{"compound": "amorphous In-Zn-O with In:Zn = 1:3", "system": "Zn atom (bonded to 4 O and 1 H; to 4 O without the defect; 1.83 Å from the defect) at interstitial H (charge -1; as H on metal; nearest metals Zn at 1.7 Å, Zn at 1.8 Å, Zn at 2.5 Å, Zn at 2.6 Å and Zn at 3.0 Å)", "method": "r2SCAN", "remark": "not checked against measurements; a learned potential made the glass; usually not the lowest form at this charge; includes a lasting rearrangement of the glass; without the cell's charged background, about 0.2 eV higher per unit of positive charge; with the core hole its sign may differ", "initial-state Zn 1s binding-energy shift (relative to its element's mean in the defect-free film) [eV]": -0.13, "initial-state Zn 1s binding-energy shift (relative to the same atom without the defect) [eV]": 0.12}
{"compound": "amorphous form of InGaZnO4", "system": "Zn atom (bonded to 4 O; 3.37 Å from the defect) at an O vacancy holding one H (charge +1; as H on metal; the missing O was bonded to 1 Ga and 2 Zn; nearest metals Zn at 1.9 Å, Zn at 2.1 Å, Ga at 2.1 Å, Zn at 2.8 Å and In at 3.3 Å)", "method": "r2SCAN", "remark": "not checked against measurements; a learned potential made the glass; includes a lasting rearrangement of the glass; without the cell's charged background, about 0.2 eV higher per unit of positive charge; with the core hole its sign may differ", "initial-state Zn 1s binding-energy shift (relative to its element's mean in the defect-free film) [eV]": -0.16, "initial-state Zn 1s binding-energy shift (relative to the same atom without the defect) [eV]": -0.17}
{"compound": "amorphous In-Ga-Zn oxide (In:Ga:Zn = 1:1:4)", "system": "Zn atom (bonded to 4 O; 3.93 Å from the defect) at an O vacancy (charge 0; the missing O was bonded to 1 Ga and 2 Zn; nearest metals Ga at 1.5 Å, Zn at 1.7 Å, Zn at 1.7 Å, Zn at 3.4 Å and Zn at 3.4 Å)", "method": "r2SCAN", "remark": "not checked against measurements; a learned potential made the glass; with the core hole its sign may differ", "initial-state Zn 1s binding-energy shift (relative to its element's mean in the defect-free film) [eV]": -0.47, "initial-state Zn 1s binding-energy shift (relative to the same atom without the defect) [eV]": -0.06}
{"compound": "amorphous phase of In-Ga-Zn-O with 5:1:6 cation stoichiometry", "system": "Zn atom (bonded to 4 O; 2.23 Å from the defect) at an O vacancy (charge +2; the missing O was bonded to 2 In and 2 Zn; nearest metals In at 2.2 Å, Zn at 2.2 Å, Zn at 2.2 Å, In at 2.3 Å and Zn at 3.6 Å)", "method": "r2SCAN", "remark": "not checked against measurements; a learned potential made the glass; includes a lasting rearrangement of the glass; without the cell's charged background, about 0.2 eV higher per unit of positive charge; with the core hole its sign may differ", "initial-state Zn 1s binding-energy shift (relative to its element's mean in the defect-free film) [eV]": 0.14, "initial-state Zn 1s binding-energy shift (relative to the same atom without the defect) [eV]": 0.28}